tetragonal Sc-Ti-Ir-Ga compound ScTiIrGa (space group No. 99), 193Ir Mössbauer spectrum; r2SCAN; quadrupole splitting (Ir): -2.45 mm/s; field gradient Vzz (Ir): -15.9 ×10²¹ V/m²; field gradient's asymmetry (Ir): 0.00
monoclinic Ni-Ir-Cu-Zn compound Ni2IrCu2Zn2 (space group No. 12), 193Ir Mössbauer spectrum; r2SCAN; quadrupole splitting (Ir): -1.45 mm/s; field gradient Vzz (Ir): -9.38 ×10²¹ V/m²; field gradient's asymmetry (Ir): 0.12
tetragonal Ba-Sr-La-Ir compound BaSrLa2Ir (space group No. 123), 193Ir Mössbauer spectrum; r2SCAN; quadrupole splitting (Ir): -5.32 mm/s; field gradient Vzz (Ir): -34.5 ×10²¹ V/m²; field gradient's asymmetry (Ir): 0.00
orthorhombic barium palladium gold germanide Ba3Pd2Au2Ge4 (space group No. 71), 197Au Mössbauer spectrum; r2SCAN; quadrupole splitting (Au): 4.30 mm/s; field gradient Vzz (Au): 40.3 ×10²¹ V/m²; field gradient's asymmetry (Au): 0.19
LaIrC2 (space group Amm2), 193Ir Mössbauer spectrum; r2SCAN; quadrupole splitting (Ir): 10.37 mm/s; field gradient Vzz (Ir): 67.2 ×10²¹ V/m²; field gradient's asymmetry (Ir): 0.09
orthorhombic Ir-In-Ga compound IrInGa2 (space group No. 63), 193Ir Mössbauer spectrum; r2SCAN; quadrupole splitting (Ir): -2.92 mm/s; field gradient Vzz (Ir): -17.4 ×10²¹ V/m²; field gradient's asymmetry (Ir): 0.73
trigonal Ca-Ir-Au compound Ca6IrAu (space group No. 163), 193Ir Mössbauer spectrum; r2SCAN; quadrupole splitting (Ir): 0.47 mm/s; field gradient Vzz (Ir): 3.03 ×10²¹ V/m²; field gradient's asymmetry (Ir): 0.00
triclinic rubidium silver gold bromide RbAgAuBr6 (space group No. 1), 197Au Mössbauer spectrum; r²SCAN+rVV10; quadrupole splitting (Au): -0.33 mm/s; field gradient Vzz (Au): -2.90 ×10²¹ V/m²; field gradient's asymmetry (Au): 0.60
Ca2IrSb2 (space group C2/m), 193Ir Mössbauer spectrum; r²SCAN+rVV10; quadrupole splitting (Ir): 1.85 mm/s; field gradient Vzz (Ir): 11.9 ×10²¹ V/m²; field gradient's asymmetry (Ir): 0.20
hexagonal Mg-Rh-Ir-In compound Mg3RhIr2In3 (space group No. 189), 193Ir Mössbauer spectrum; r2SCAN; quadrupole splitting (Ir): -0.16 mm/s; field gradient Vzz (Ir): -1.02 ×10²¹ V/m²; field gradient's asymmetry (Ir): 0.00
rhombohedral Y-Au-Al compound YAu3Al7 (space group No. 167), 197Au Mössbauer spectrum; r2SCAN; quadrupole splitting (Au): -0.71 mm/s; field gradient Vzz (Au): -6.07 ×10²¹ V/m²; field gradient's asymmetry (Au): 0.83
orthorhombic iridium zirconium germanide Ir2ZrGe (space group No. 63), 193Ir Mössbauer spectrum; r2SCAN; quadrupole splitting (Ir): 2.91 mm/s; field gradient Vzz (Ir): 17.6 ×10²¹ V/m²; field gradient's asymmetry (Ir): 0.69
orthorhombic FrIrTeO6 (space group No. 74), 193Ir Mössbauer spectrum; r2SCAN; quadrupole splitting (Ir): -4.91 mm/s; field gradient Vzz (Ir): -30.9 ×10²¹ V/m²; field gradient's asymmetry (Ir): 0.43
monoclinic gold bismuth antimonide AuBi2Sb2 (space group No. 12), 197Au Mössbauer spectrum; r²SCAN+rVV10; quadrupole splitting (Au): 1.12 mm/s; field gradient Vzz (Au): 9.17 ×10²¹ V/m²; field gradient's asymmetry (Au): 1
orthorhombic Ir-Au-Zn compound Ir2AuZn8 (space group No. 65), 197Au Mössbauer spectrum; r2SCAN; quadrupole splitting (Au): -1.89 mm/s; field gradient Vzz (Au): -17.8 ×10²¹ V/m²; field gradient's asymmetry (Au): 0.05
C19H8AuCl10Tl (space group P-1), 197Au Mössbauer spectrum; r²SCAN+rVV10; quadrupole splitting (Au): -9.73 mm/s; field gradient Vzz (Au): -91.4 ×10²¹ V/m²; field gradient's asymmetry (Au): 0.14